Computed values

At the DFT-HSE06 level, aluminium antimonate (space group Cmmm, No. 65) shows a calculated energy gap of 3.9 eV.

At the DFT-HSE06 level, C1 N5 Nb6 (space group P$\bar{3}$1m, No. 162) shows a calculated energy gap of 0.0 eV.

At the WC level, ZrWO4 (space group Cmmm) shows a calculated energy gap of 0.0 eV.

According to DFT-HSE06, RhRu2Al3 (space group P4/mmm) has a calculated energy gap of 0.0 eV.

According to HSEsol, Ge2 Mo1 Si4 Ti2 (space group C222, No. 21) has a calculated energy gap of 0.0 eV.

At the DFT-HSE06 level, Cl2 Hg1 Mn1 (space group C2/m, No. 12) (remark: doubtful: it relaxed to a cell whose proportions differ from the given one's by over 8%) shows a calculated energy gap of 2.6 eV.

According to revPBE0, Hg4 S3 Se3 Zn2 (space group P3m1, No. 156) ((0001) in-plane biaxial strain of -2.25%) has a calculated energy gap of 1.0 eV.

According to MS2, Cs1 Sb1 Zn1 (space group P6$_{3}$/mmc, No. 194) has a calculated energy gap of 0.5 eV.